Computed values

Q: What does r2SCAN give for Ti2Ge3 [Cmce]?
A: The formation enthalpy is -0.4 eV/atom.